First-principles data

Calculations on the reaction SiH3OC(CH3)(CHC(CH3)(O))* → SiH2OC(CH3)(CHC(CH3)(O))* + H* on Si-terminated MnP-type RhSi(011) (axes b < a < c) with r²SCAN+rVV10//rev-vdW-DF2 (remark: the same calculation in rev-vdW-DF2 missed its lab check; a lower, chelated state may have been missed; the saddle is mainly another motion than the bond's breaking) yield an ETS − EIS, with the adsorbed reactant as initial state of 0.07 eV. With r²SCAN-D4/SMD//B3LYP-D4, we obtain for the wet-etch step in which HF and H3O⁺ in water jointly break the Ge-O bond of the GeO2 cluster model Ge(OH)3-OGeH3 (3 extra explicit H2O, [preassociated etchant] = 1 M, associative mechanism) (remark: this method missed its lab check) a ΔG‡ at 25 °C (maximum rise in G from the reactants or any prior minimum) of 31.0 kJ mol⁻¹ and a log10 of the per-bond transition state theory rate in s⁻¹ at 25 °C with 1 M preformed etchant complex of 7.4. Calculations on single Cu atom on freestanding pristine monolayer 1H-MoTe2 with rev-vdW-DF2 on r²SCAN+rVV10 geometries (remark: not checked against measurements; a trap on the path costs more to leave) yield a barrier to cross the sheet from its landing position of 0.66 eV. With RPBE//rev-vdW-DF2, we obtain for the CH2OH adsorbate on the Co/Si-terminated CoSi(100) facet (remark: the same calculation in rev-vdW-DF2 missed its lab check) a formation energy relative to CH4(g), H2O(g) and H2(g) of 1.64 eV. With r²SCAN, we obtain for an O atom (bonded to 4 Zn; 3.16 Å from the defect) at interstitial H (charge -1; as H on metal; nearest metals In at 1.8 Å, Zn at 2.3 Å, Zn at 2.7 Å, Zn at 2.9 Å and Zn at 3.0 Å) in amorphous indium-zinc oxide (1:1 In:Zn) (remark: such values missed their lab check; a learned potential made the glass; usually not the lowest form at this charge; includes a lasting rearrangement of the glass) a ¹⁷O quadrupolar coupling constant C_Q of -1.81 MHz and an EFG asymmetry parameter η of 0.80. Calculations on a near-interface Ga dangling bond backed by three As, Al2O3 on In0.5Ga0.5As(110) (0.8 Å deep in In0.5Ga0.5As from interface 2, the bottom (110) face of In0.5Ga0.5As in contact with Al2O3) with HSE (remark: one site in one model; one charge is only metastable; this method failed its lab check on Si and SiC) yield a vertical trap level above EV of In0.5Ga0.5As, charge state -1 → 0 of 0.64 eV, a reorganization energy in the final charge state, q = -1 → 0 of 0.60 eV and an offset ΔQ of the potential energy minima in the configuration coordinate diagram, 0/-1 of 5.8 amu^½ Å. With harmonic transition-state theory on r²SCAN+rVV10//rev-vdW-DF2, we obtain for the reaction Ru(dmbd)(CO)3* + O* → Ru(CH3C(CH)C(CH2)CH3)(CO)3* + OH* on Ru(10-11) (dmbd: 2,3-dimethylbutadiene) (remark: the same calculation in rev-vdW-DF2 missed its lab check on barriers) a log10 of the forward reaction rate per site in s⁻¹ at unit coverages and 200 °C of -3.0, a log10 of the forward reaction rate per site in s⁻¹ at unit coverages and 300 °C of -0.1, a log10 of the forward reaction rate per site in s⁻¹ at unit coverages and 400 °C of 2.0 and a log10 of the backward rate constant in site⁻¹ s⁻¹ at 300 °C and unit coverages of -1.3. With r²SCAN, we obtain for Y_In in bixbyite In2O3 (charge state 0, at the In site coordinated by 6 O at 2.13–2.23 Å) a mean Bader charge on 3 O atoms at 2.2 Å from the defect centre of -1.33 e, a mean Bader charge on 3 O atoms at 2.3 Å from the defect centre of -1.33 e, a mean Bader charge on 6 In atoms at 3.4 Å from the defect centre of 1.93 e, a mean Bader charge on 2 O atoms at 3.8 Å from the defect centre of -1.29 e, a q_Bader(In) for one atom 3.9 Å from the defect center of 1.93 e and a q_Bader(O) for one atom 4.8 Å from the defect center of -1.29 e. Calculations on a single gas-phase pair of neutral Ge and Kr atoms (lowest electronic state found, relative to the separated-atom limit) with scalar-relativistic MP2 (remark: not checked against measurements) yield a pair interaction energy at an interatomic distance of 1.4 Å of 29.25 eV, a pair interaction energy at an interatomic distance of 1.5 Å of 19.97 eV, a pair interaction energy at an interatomic distance of 1.6 Å of 13.66 eV, a pair interaction energy at an interatomic distance of 1.8 Å of 6.427 eV, a pair interaction energy at an interatomic distance of 2 Å of 3.012 eV and a pair interaction energy at an interatomic distance of 2.2 Å of 1.369 eV. Calculations on interstitial Ga in C [Fd-3m] (in the lowest form on its migration path) with GGA-PBEsol (remark: a rival form or path lies close; the same calculation in r2SCAN missed its lab check) yield a lowest principal value of the elastic dipole tensor for q = +1, EF = E_VBM (positive = expansive) of 34.9 eV, a P2 (principal elastic dipole components ordered P1 ≤ P2 ≤ P3, positive = expansive), q = +1, EF = E_VBM of 51.5 eV and a largest principal elastic dipole component, q = +1, Fermi level referenced to and set at the VBM (positive sign for lattice dilation) of 81.9 eV. Calculations on the electron-attachment-induced fragmentation of vapor-phase GaOCl into GaO⁻ and neutral Cl with B2GP-PLYP-D3(BJ)//ωB97X-D3(BJ) (remark: not checked against measurements) yield a thermodynamic threshold (T = 0 K) of 1.14 eV. Calculations on the fcc Rh (bottom) / fcc Ir (top) interface on (111) planes (bottom-to-top order, ≤0.6% strain, close-packed directions aligned) with r²SCAN + Landauer transport (remark: this method missed its lab check; an idealized interface; it has moments that may be an artifact) yield a specific resistance of 0.0653 fΩ m², a mean electron reflection probability for incidence from the lower Rh of 17.8 %, a ⟨R⟩ for electrons impinging from the top Ir lead of 5.79 % and a ballistic Landauer conductance per unit area of 1.803 ×10¹⁵ S/m². Calculations on Pca2₁ Hf0.5Zr0.5O2 with 12.5% C on the cation sites (no applied stress, random alloy modelled by one Hf14Zr14C4O64 SQS, single-domain, axis convention: 1 the longest axis, 3 parallel to P on the fluorite-referenced branch) with r²SCAN (remark: not checked against measurements; uncertain, as one strain is very soft; functionals disagree widely) yield a piezoelectric coefficient d33 of 0.3 pm/V. Calculations on 1L-NbOBr2 in the NbOI2-type phase (at +4% strain along the halogen-bridged axis with the other axis held, in a form with the cell's two metals shifted opposite ways, on the polar form's lattice) with GGA-PBEsol (remark: not checked against measurements) yield a total energy minus that of the polar form of 3.53 meV per 8-atom cell. With PBE0-D3(BJ), we obtain for gaseous Zr(nPr)(NMe2)3 a d_Zr-C (central atom-ligand bond) of 2.272 angstrom, a d_Zr-N (central atom-ligand bond) of 2.036 angstrom, an intrinsic atomic orbital charge on the central Zr of 1.35 e and an atoms-in-molecules (AIM) charge of the central Zr atom of 2.32 e. Calculations on Al-terminated θ-CuAl2(100) with a flat, clean surface (cut with its top layer 1.09 Å above the next (Al) layer, primitive surface cell) with r²SCAN (remark: not checked against measurements; the bare face reconstructs in a wider cell) yield an interband reflection probability of electrons of 0.17. Calculations on substitutional Zn on one Si site 4.1 Å below the Si-terminated NbSi2(10-12) surface with rev-vdW-DF2 (remark: this method missed its lab check on pure metals) yield a ΔE_sub (Zn from Zn(s), Si to Si(s)) of 1.13 eV. With RPBE//rev-vdW-DF2, we obtain for the formation of Mo((CH3)3CN)* and (CH3)3CN* from Mo((CH3)3CN)2* on the Mo(321) slab (remark: this method puts whole depositions too far uphill) a ΔE_rxn (species adsorbed separately) of -0.41 eV. Calculations on a free-standing (111) slab of polar orthorhombic (Pca21) Hf0.5Zr0.5O2 with 5 cation layers (peroxide-forming O adatoms at a coverage of 4 per 45 Å² on each side, polar axis along [001], Hf and Zr on alternating planes) with LDA on r²SCAN+rVV10 geometries (remark: not checked against measurements; includes the effect of the field from its faces' net charge) yield a surface excess energy per unit area relative to the parent crystal and gaseous O2 at 0 K, averaged over both sides of 1.673 J m-2, an energy with respect to the bulk monoclinic (P21/c) phase and isolated O2 at 0 K of 517.2 meV per cation and a ΔE per O added as peroxide (from bare film + O2, ΔE < 0 favourable) of 0.058 eV. Calculations on the electron-induced loss of a singly charged chlorine cation from gas-phase MoOCl2 leaving neutral MoOCl and 2 free electrons with ωB97M-V//ωB97X-D3(BJ) (remark: not checked against measurements) yield a thermodynamic threshold (T = 0 K) of 17.39 eV. With B3LYP-D4/C-PCM, we obtain for aqueous Si(NH2)F2-NHSiH3 (before any attack on the bond shown by the dash) a Si–N(leaving group) distance of 1.686 angstrom. With RPBE//rev-vdW-DF2, we obtain for the elementary step cyclo[C(CH3)CH2CH2CH2CH2]* → cyclo[C(CH3)CH2CH2CH2CH]* + H* on the Ir(111) surface (remark: not checked against measurements) a ΔE_rxn (species adsorbed separately) of -0.34 eV. With r²SCAN, we obtain for an O atom (bonded to 2 Ga and 1 Zn; 3.45 Å from the defect) at an O vacancy holding one H (charge +1; as H on metal; the missing O was bonded to 2 In and 1 Zn; nearest metals Zn at 1.9 Å, In at 2.1 Å, In at 2.3 Å, Ga at 3.2 Å and Ga at 3.3 Å) in InGaZnO4 quenched into the amorphous state at 270 K ps⁻¹ (remark: such values missed their lab check; a learned potential made the glass) a ¹⁷O quadrupolar coupling constant C_Q of 5.58 MHz and an EFG asymmetry parameter η of 0.33. With r²SCAN+rVV10, we obtain for the reaction Hf* + 4 F* + CO(g) → Hf vacancy + HfF4(CO)(g) at a top Hf atom (originally bonded to 6 F) on HfF4(100) (1.52 nm² cell) (remark: not checked against measurements) an energy of the overall reaction per atom removed of 3.28 eV. With PBE0-D3(BJ), we obtain for the gas-phase reaction WOF4(NMe3) → WOF4 + NMe3 (remark: this method missed its lab check) an enthalpy of bond dissociation at 298 K of 101.6 kJ mol⁻¹ and a reaction entropy at 298 K and 1 bar of 162 J/(mol K). Calculations on near-interface oxygen vacancy in a-Al2O3/a-InGaZn4O7 (with the Fermi level at the a-InGaZn4O7 VBM and O2 molecules as reference state, 6.4 Å into a-InGaZn4O7 from interface 1, bonds to 1 gallium, 1 indium and 2 zinc) with HISS (remark: one site in one model; not checked against measurements) yield a ΔEf, charge state +1 of 1.06 eV and a ΔEf, charge state 0 of 3.34 eV. With r²SCAN+rVV10, we obtain for a shorted BaTiO3 FeCAP (P4mm phase, (001) orientation) with LaO-terminated LaNiO3(001) on both sides (17 cation planes thick, ending in TiO2, cubic perovskite LaNiO3 strained to fit the film, abrupt single-domain model, planes counted from the interface that the polarization points away from) (remark: not checked against measurements) a layer-projected DOS at the Fermi energy, cation layer 13 of 0.19 per eV per cation, a layer-projected DOS at the Fermi energy, cation layer 14 of 0.0032 per eV per cation, a layer-projected DOS at the Fermi energy, cation layer 15 of 0.30 per eV per cation, a layer-projected DOS at the Fermi energy, cation layer 16 of 0.0033 per eV per cation and a layer-projected DOS at the Fermi energy, cation layer 17 of 0.21 per eV per cation. With harmonic transition-state theory on r²SCAN+rVV10//rev-vdW-DF2, we obtain for the reaction H2* + Cl* → HCl* + H* on Si-terminated C54-TiSi2(111) (remark: the same calculation in rev-vdW-DF2 missed its lab check on barriers; DFT didn't follow the whole path) a log10 of the forward reaction rate per site in s⁻¹ at unit coverages and 200 °C of 0.3, a log10 of the forward reaction rate per site in s⁻¹ at unit coverages and 300 °C of 1.9, a log10 of the forward reaction rate per site in s⁻¹ at unit coverages and 400 °C of 3.0 and a log10 of the backward rate constant in site⁻¹ s⁻¹ at 300 °C and unit coverages of 9.0. Calculations on the reaction Ru(PhEt)(Et-chd) → Ru(PhEt)* + Et-chd* (Ru(PhEt)(Et-chd) = (1-ethyl-1,4-cyclohexadiene)(ethylbenzene)ruthenium) at a full inhibitor layer of aniline (bound by aniline → C6H6N* + ½ H2; 4.5 per nm²), less one molecule per cell, on clean (100) surface of TiN (supercell area 1.78 nm², p_gas = 10 Pa) with transition-state theory on r²SCAN+rVV10 (remark: not checked against measurements; a higher saddle may lie on the way; from a constrained structure, not a true saddle; its electronic state is in doubt; with estimated vibrations) yield a log10 of the attempt frequency for reaction from the adsorbed state in s⁻¹ at 250 °C of 13.9 and a log10(k/s⁻¹) from the adsorbed state at 250 °C of -10.5. With LAK ΔSCF on r²SCAN geometries, we obtain for a Ga atom (neighbours O at 1.84, 1.86 and 1.94 Å; H at 1.58 Å; nearest metal Zn at 2.85 Å; 1.58 Å from the defect) at an O vacancy holding two H (charge 0; as two H on metals; the missing O was bonded to 1 In, 1 Ga and 1 Zn; nearest metals Zn at 1.5 Å, Ga at 2.0 Å, In at 2.2 Å, Ga at 2.8 Å and Zn at 3.7 Å) in amorphous In-Ga-Zn oxide (In:Ga:Zn = 2:1:1) (remark: not checked against measurements; a learned potential made the glass) a Ga 2p BE shift vs. mean Ga BE of the defect-free film of -0.06 eV. Calculations on polar orthorhombic (Pca21) ZrO2 with Ga on 12.5% of the cation sites and F on 6.25% of the anion sites (stress-free, one quasi-random Zr28Ga4O60F4 cell) with DFT-LDA (remark: not checked against measurements) yield a mean high-frequency relative permittivity of 5.22. With transition-state theory on rev-vdW-DF2//r²SCAN+rVV10, we obtain for the reaction O-Hf(C5H5)(NMe2)2* + H → O-Hf(C5H5)(NMe2)* + HNMe2 (ligand's removal by a hydrogen atom; following O-H* + HfCp(NMe2)3 → O-Hf(C5H5)(NMe2)2* + HNMe2; the grafted Hf is bonded to one O of the surface) on α-cristobalite SiO2(101) with 4.9 single silanols per nm² (1.63 nm² cell) (remark: not checked against measurements; the surface has already gained unpaired spins) a log10 of the rate constant in s⁻¹ from the adsorbed state at 100 °C of 10.0, a log10 of the rate constant in s⁻¹ from the adsorbed state at 200 °C of 10.7, a log10 of the rate constant in s⁻¹ from the adsorbed state at 300 °C of 11.1 and a log10 of the rate constant in s⁻¹ from the adsorbed state at 400 °C of 11.4.